Ga3Al2P4Sb (space group Imm2), (010) surface, 4.0 Å film
functional: LDA
remark: doubtful: it includes the strain energy of another functional's geometry
γ_surf: 0.75 J/m²